{"formula": "HfSiO4", "sg": "I41/amd", "case": "vacancy of Hf, charge -2, atom: O with 1 O at 1.49 Å and 1 Si at 1.70 Å, 1.9 Å from the defect", "xc": "r2SCAN ΔSCF", "remark": "such values missed their lab check; less sure, as charge may have moved towards the hole", "change in oxygen 1s binding energy from its perfect-crystal value [eV]": 1.31, "final-state term of the O 1s CLS (referenced to the defect-free bulk) [eV]": -0.25}
{"formula": "AlN", "case": "Si_Al defect, charge 0, spin 1/2, about Cs symmetry, nucleus: Al with 4 N at 1.88 to 1.95 Å, 2.85 Å from the atom with the most spin, mean of 2 alike", "xc": "DFT-HSE06", "remark": "this charge is never the stable one; the isotropic part lacks core polarization", "smallest-magnitude principal value of the ²⁷Al hyperfine tensor [MHz]": 1.09, "intermediate-magnitude principal value of the ²⁷Al hyperfine tensor [MHz]": 1.25, "largest-magnitude principal value of the ²⁷Al hyperfine tensor [MHz]": 25.6}
{"formula": "a-InGaZnO (In:Ga:Zn = 4:2:3)", "case": "In atom (bonded to 5 O; 3.88 Å from the defect) at an O vacancy holding two H (charge +2; as one H on metal and a hydroxyl; the missing O was bonded to 3 In and 1 Zn; nearest metals In at 2.0 Å, Zn at 2.1 Å, In at 2.3 Å, In at 2.7 Å and Ga at 3.1 Å)", "xc": "DFT-r2SCAN", "remark": "not checked against measurements; a learned potential made the glass; without the cell's charged background, about 0.2 eV higher per unit of positive charge; with the core hole its sign may differ", "In 1s XPS binding energy shift (initial-state approximation) referenced to the mean of all In sites in the defect-free film [eV]": 0.11, "initial-state contribution to the In 1s binding energy shift, referenced to the same atom with no defect present [eV]": -0.22}
{"formula": "TiO2 with a rutile-type crystal structure", "case": "(111) film strained 50% of the way to the lattice of IrO2, space group C2/m, the ideal rutile cell's axes a ≤ b", "xc": "DFT-PBEsol", "remark": "not checked against measurements", "unit-cell edge length a [Å]": 4.573, "lattice parameter b [Å]": 4.573, "c lattice parameter [Å]": 2.956, "formula unit volume Vfu [Å³]": 30.91, "greatest deviation of any interaxial angle from 90° [deg]": 1.0}
{"formula": "CHC adsorbed on Si-terminated C49-TiSi2(021) (axes a < c < b)", "xc": "optB88-vdW//rev-vdW-DF2", "remark": "the same calculation in rev-vdW-DF2 missed its lab check", "ΔE_form (ref. CH4(g) and H2(g)) [eV]": 2.60}
{"formula": "sapphire (Al2O3)", "case": "Cu_i defect, charge +3, spin 1, about S6 symmetry, nucleus: Al with 6 O at 1.80 to 2.11 Å, 2.85 Å from the atom with the most spin, mean of 6 alike", "xc": "PBEsol on HSE06 geometries", "²⁷Al quadrupolar coupling constant [MHz]": -2.89, "Voronoi spin population of the atom [electrons]": -0.001}
{"formula": "substitutional defect Ag_Pt in an unsupported 1T-PtS2 sheet one monolayer thick", "xc": "DFT-HSE06", "equilibrium charge state at midgap [e]": 0.00, "stable charge state, max. [e]": 1, "lower limit of the stable charge-state range [e]": -1}
{"formula": "the gas-phase ion-pair formation e⁻ + FeOF → FeO⁺ + F⁻ + e⁻", "xc": "CCSD(T)//ωB97X-D3(BJ)", "remark": "not checked against measurements; some of this molecule's thresholds have a large triples correction; a ground state's spin is unsure", "thermochemical reaction threshold ΔE(0 K) [eV]": 10.38}
{"formula": "a-InGaZnO4 (cooling rate 270 K/ps)", "case": "O atom (bonded to 1 In and 2 Ga; 2.72 Å from the defect) at interstitial H (charge -1; as H on metal; nearest metals Ga at 1.6 Å, Ga at 2.2 Å, In at 2.2 Å, Ga at 2.8 Å and Zn at 3.0 Å)", "xc": "DFT-r2SCAN", "remark": "such values missed their lab check; a learned potential made the glass; usually not the lowest form at this charge", "¹⁷O C_Q [MHz]": 5.26, "EFG asymmetry parameter η": 0.29}
{"formula": "monoclinic HfZrO4", "sg": "Pc, no. 7", "case": "Cu_Hf defect, net spin 1 μB at charge -2 and 0 μB at charge -3", "xc": "DFT-HSE06", "(3-/2-) defect level above the top of the valence band [eV]": 3.96, "(3-/2-) defect level below the bottom of the conduction band [eV]": 1.66}
{"formula": "surface dissociation step P2(ad) → 2 P(ad) on molybdenum(321)", "xc": "optB88-vdW//rev-vdW-DF2", "remark": "the same calculation in rev-vdW-DF2 missed its lab check; no saddle, as the path falls straight to the products", "top of the proposed energy profile, referenced to the adsorbed reactant [eV]": 0.15}
{"formula": "aqueous conversion of [Zr(NCS)(OH)3(H2O)2] (distorted octahedral, singlet, ligand bound by 1 N) to [Zr(NCS)(OH)3(H2O)3] (capped octahedral, singlet, ligand bound by 1 N)", "case": "balanced by liquid water; ligand, in any protonation state: thiocyanate", "xc": "LC-ωPBE-D3(BJ)/SMD//B3LYP-D4 with no outer waters", "remark": "not checked against measurements", "standard Gibbs energy difference (products − reactants) at 25 °C [kJ/mol]": 36.3}
{"formula": "pseudomorphic Al0.25Ga0.75N on GaN(0001)", "case": "mean line of the regular Ga atoms inside the Al0.25Ga0.75N in a stack", "xc": "r2SCAN ΔSCF on HSE06 geometries", "remark": "one small model of the interface; the alloy is an ordered stand-in; includes this model's interface dipole", "Ga 2p binding-energy shift from gaseous GaCl3, with the solid referenced to the VBM of GaN and the gas to the vacuum level [eV]": -10.46}
{"formula": "single Se atom adsorbed on a suspended 2H-MoS2 monolayer", "xc": "r2SCAN+rVV10 + spin-orbit coupling", "remark": "such values missed their lab check", "(0/+) defect level above the top of the valence band [eV]": -0.29, "donor ionization energy (0/+) [eV]": 2.02, "absolute (+1/0) transition level (vacuum level = 0) [eV]": -6.41}
{"formula": "gaseous triaz", "case": "name: the neutral radical of the 1,3-diisopropyltriazenido ligand", "xc": "binary-encounter-Bethe (BEB) theory on Hartree-Fock orbitals with an ωB97M-V threshold", "remark": "not checked against measurements", "total electron-impact ionization cross section at 10 eV [Å²]": 0.295, "total electron-impact ionization cross section at 12 eV [Å²]": 0.670, "total electron-impact ionization cross section at 15 eV [Å²]": 1.88, "total electron-impact ionization cross section at 20 eV [Å²]": 5.99, "total electron-impact ionization cross section at 30 eV [Å²]": 12.7, "total electron-impact ionization cross section at 50 eV [Å²]": 18.8}
{"formula": "Ni adsorbed on free-standing single-layer GaS", "xc": "r2SCAN+rVV10 + spin-orbit coupling", "remark": "the same atoms are lower as another defect; such values missed their lab check", "acceptor ionization energy (-/0) [eV]": 2.87, "(-/0) defect level below the bottom of the conduction band [eV]": -0.07, "absolute (0/-1) transition level (vacuum level = 0) [eV]": -3.62}
{"formula": "4H-SiC", "sg": "P63mc, no. 186", "case": "N_i defect, in its lowest form at each charge", "xc": "DFT-HSE06", "remark": "not checked against measurements", "lowest principal elastic dipole moment at charge +1 and EF = Ev (positive sign: defect expands the lattice) [eV]": 7.7, "second-largest principal value of the elastic dipole tensor Pij at q = +1 with the Fermi level at the valence band edge (positive sign for expansion) [eV]": 9.7, "highest elastic dipole principal value for the defect with charge +1, Fermi level at the top of the valence band (expansion positive) [eV]": 27.6}
{"formula": "alpha-quartz SiO2", "sg": "P3221, no. 154", "case": "B_Si-As_Si, charge 0, C1 symmetry, atom: the defect's B, with 4 O as neighbours", "xc": "DFT-r2SCAN", "remark": "the structure may be metastable in r2SCAN", "Einstein frequency along the stiffest axis (all other atoms fixed) [cm-1]": 987, "Einstein-oscillator wavenumber ν̃_E for one atom vibrating along its second-stiffest axis in an otherwise rigid lattice [cm-1]": 953, "Einstein wavenumber along the softest principal axis (all other atoms fixed) [cm-1]": 491}
{"formula": "Hf(OiPr)4 adsorbed on bare Cu2O(111)", "case": "coverage 0.81 per nm², intact", "xc": "RPBE-D3//r2SCAN+rVV10", "remark": "not checked against measurements; counts from the monomer, though the vapour can be largely dimers", "Ead (negative values indicate attraction to the surface) [eV]": -3.76}
{"formula": "pristine RuAl(110)", "case": "C atom (in C6H15NSi; bonded to H, N and 2 C; one of 2 alike) of reacted SiH3(NiPr2) (split into C6H15NSi (on Al and Ru) and 2 × H (on Ru)), coverage 1.00 per nm²", "xc": "RPBE ΔSCF on r2SCAN+rVV10 geometries", "remark": "not checked against measurements; other products may be lower", "core-level C 1s binding-energy shift (relative to C bonded to H, N and 2 C in gaseous SiH3(NiPr2), after adding the adsorbate-free surface's work function) [eV]": -1.16}
{"formula": "AlCl* → Al* + Cl* on Ir(111)", "xc": "optB88-vdW//rev-vdW-DF2", "remark": "the same calculation in rev-vdW-DF2 missed its lab check", "activation barrier relative to the adsorbed reactant [eV]": 1.29, "transition-state energy referenced to the vapour-phase reactant [eV]": -2.21}
{"formula": "A-La2O3", "case": "C_La defect, charge +3, spin 1, about C1 symmetry, nucleus: O with 1 C at 1.28 Å and 3 La at 2.67 to 3.18 Å, 3.13 Å from the atom with the most spin", "xc": "r2SCAN on HSE06 geometries", "remark": "a lower, rearranged state exists; not fully relaxed; in a test radical the isotropic part was over 25% off the all-electron value", "¹⁷O isotropic hyperfine coupling constant [MHz]": -9.57, "¹⁷O anisotropic hfi parameter (A∥ − a)/2 [MHz]": -4.67}
{"formula": "monoclinic (P21/c) ZrO2 with uncompensated vacancies on 4.69% of the O sites", "case": "stress-free, Zr32O61 cell", "xc": "DFT-r2SCAN", "remark": "not checked against measurements", "relative energy (polar Pca2_1 phase = 0) [meV per formula unit]": -40.2}
{"formula": "gas-phase reaction MoOBr3 → MoOBr2 + Br", "xc": "PBE0-D3(BJ)", "length of the Mo-Br bond to the dissociating ligand before dissociation [Å]": 2.392, "total Wiberg-Mayer bond index to the leaving ligand": 0.94, "relaxed force constant of the dissociating bond [N/m]": 227, "Bader charge of the leaving ligand in the reactant [e]": -0.43, "De (frozen fragment geometries) [kJ/mol]": 344}